DFT results

| Formula | Space group | System | Functional | Result |
|---|---|---|---|---|
| clinopyroxene NaGe$_{2}$VO$_{6}$ | - | - | r2SCAN+U | c$_{V}$(298 K) 0.581 kJ/(kg K) |
| Mg$_{2}$NiTa$_{2}$O$_{8}$ | C2/c | at 300 K | r2SCAN+U | κ$_{L}$,a 4.9 W/(m K); κ$_{ph}$ ∥ b 5.1 W/(m K); lattice thermal conductivity κ$_{l}$ in the c direction 6.5 W/(m K) |